Computed values

| Crystal | Space group | System | Functional | Remark | Result |
|---|---|---|---|---|---|
| Ga4BNP4 | Cm | (010) surface, 7.2 Å film | HSE03 | - | calculated E$_g$ 1.6 eV |
| rhombohedral CuGePS | R3m | - | r2SCAN | doubtful: the gap is so narrow that the bands may be crossed or inverted | calculated E$_g$ 0.0 eV |
| rhombohedral SrMg$_2$Rh intermetallic | R3m | (11-20) surface, film thickness 9.2 Å | HISS | - | calculated E$_g$ 0.0 eV |
| 2H-MoS2 | P63/mmc | Er substituting for Mo, 1 in 8 | r2SCAN+D3(BJ) | doubtful: the cell isn't fully relaxed | net spin magnetization integrated over the cell 5.812 μ_B; maximum site-projected spin moment 3.058 μ_B |